Computed values

(110)-oriented CoTi surface (Pm-3m), film thickness 16.6 Å / RPBE (remark: doubtful) / net moment: 0.24 μB per atom